Calculated properties

HSE06 run on interstitial H near the interface of amorphous Al2O3 on β-Ga2O3(-201), 5.3 Å from interface 1 in a-Al2O3, bonded to 1 O for q = +1 and to 2 Al for q = -1 (remark: one site in one model; one charge is only metastable; this method missed its lab check) finished: defect transition energy (+1/0) measured upward from the top of the β-Ga2O3 valence band = 6.63 eV, transition level below conduction band of β-Ga2O3 (+1/0) = -2.43 eV, (+1/0) charge transition level above the VBM of amorphous Al2O3 = 5.95 eV, trap depth below the conduction band of amorphous Al2O3, +1/0 transition = -0.51 eV, defect transition energy (+1/-1) measured upward from the top of the β-Ga2O3 valence band = 4.54 eV, transition level below conduction band of β-Ga2O3 (+1/-1) = -0.35 eV